Simulation summary

1. In4GeS3 (Pmmn), Au dopant on a Ge site (AuGe), 1-in-4 replacement: r²SCAN density of states within about 0.4 eV of the Fermi energy 0.176 states/eV per atom
2. ScCoCuSn (F-43m): r²SCAN density of states within about 0.4 eV of the Fermi energy 0.704 states/eV per atom
3. Zr3AgZn2 (P4/mmm), Nb substituting for Zr (13-fold site), 1 in 12: GGA-PBEsol density of states within about 0.4 eV of the Fermi energy 0.898 states/eV per atom
4. Sr2Pd4GeAs3 (P-4m2): r2SCAN+rVV10 density of states within about 0.4 eV of the Fermi energy 0.493 states/eV per atom
5. A15 Mo3Ir, Pd dopant on an Ir site (PdIr), 1-in-8 replacement: HSE density of states within about 0.4 eV of the Fermi energy 0.878 states/eV per atom
6. NiCuAg5Zn (Pmmm): GGA-PBEsol density of states within about 0.4 eV of the Fermi energy 0.391 states/eV per atom, alloy formation enthalpy from the P4/mmm parent compounds NiCu6Zn and NiAg6Zn 30.88 meV per atom
7. HfZr2CoNi2Al3 (Amm2): vdW-DF3-opt2 density of states within about 0.4 eV of the Fermi energy 0.693 states/eV per atom, alloy formation enthalpy from the P-62m parent compounds Zr3CoNi2Al3 and Hf3CoNi2Al3 0.225 meV per atom
8. AuCu3Al2 (C2/c), Pt dopant on an Au site (PtAu), 1-in-8 replacement: r²SCAN density of states within about 0.4 eV of the Fermi energy 0.201 states/eV per atom
9. Zr2Pd3Te10 (P-1), neutral vacancy on the Te sublattice (VTe) (site 5 of 5), simulation box of 30 atoms: rev-vdW-DF2 (remark: doubtful: the average over energy may be far from the value at the Fermi level itself, and can even change the other way) density of states within about 0.4 eV of the Fermi energy 0.471 states/eV per atom
10. Ti2Mn2IrCoGe2 (P-4m2): BEEF-vdW density of states within about 0.4 eV of the Fermi energy 0.365 states/eV per atom
11. Zr2HfNbSi4Bi4 (I4mm): MS0 density of states within about 0.4 eV of the Fermi energy 0.375 states/eV per atom
12. Ti5Si4 (P41212): HSE12s density of states within about 0.4 eV of the Fermi energy 0.461 states/eV per atom
13. Cu2Ni3Ge2 (R-3m), neutral interstitial C atom (C_i), simulation box of 28 atoms: r2SCAN+rVV10 density of states within about 0.4 eV of the Fermi energy 0.410 states/eV per atom
14. Fe4Pt5 (I4/mmm): MS1 density of states within about 0.4 eV of the Fermi energy 0.770 states/eV per atom, electron spin polarization in an energy window around EF -46.51 %, maximum local spin moment 3.246 μB
15. ScFe4Ga4Al4 (I4/mmm): TM density of states within about 0.4 eV of the Fermi energy 0.510 states/eV per atom, electron spin polarization in an energy window around EF -26.85 %, maximum local spin moment 1.511 μB
16. Hf2Pd3Ag (P4mm), neutral C interstitial, 24-atom cell: r²SCAN density of states within about 0.4 eV of the Fermi energy 0.312 states/eV per atom